First-principles data

SrGe(BO3)2 (R-3) was studied in PBE0, where its magnetic moment per atom equals 0.0 μB/atom.
Na3Bi (Fm-3m) was studied in r2SCAN+rVV10, where its mass density equals 4.30 g/cm^3, its decomposition energy (negative if stable) equals 9 meV per atom and its atomisation energy per atom equals 1.98 eV/atom. Experiment gives Na3Bi (P63/mmc) a density of 3.7 g/cm³ (X-ray density).